4H-SiC (P63mc), vanadium (V, which isn't a vacancy) on Si's site next to interstitial C, 4H polytype, charge +1, C3v symmetry | RPBE at r2SCAN's lattice (remark: the ground state's spin is unsure) | bond length C-C (at the defect) 1.335 Å